Computed values

[DD-PBE0 on HSE06 geometries] 4H-silicon carbide, C–C complex (C_Si–C_i), 4H polytype, charge -1, spin 1/2, on the quasi-cubic site of Si, about Cs symmetry, nucleus: C with 3 C at 1.43 to 1.58 Å, part of the defect, 1.43 Å from the atom with the most spin: carbon-13 contact hyperfine coupling = -16.3 MHz, ¹³C anisotropic hyperfine parameter b (A∥ = a + 2b) = -1.00 MHz, Voronoi spin population of the atom = -0.004 electrons
[r2SCAN on HSE06 geometries] cubic diamond (carbon), substitutional W atom (WC), charge -1, spin 1/2, about D2d symmetry, nucleus: C with 4 C at 1.53 to 1.55 Å, 4.38 Å from the atom with the most spin, mean of 4 alike (remark: in a test radical the isotropic part was over 25% off the all-electron value): carbon-13 contact hyperfine coupling = 3.89 MHz, ¹³C anisotropic hyperfine parameter b (A∥ = a + 2b) = 0.27 MHz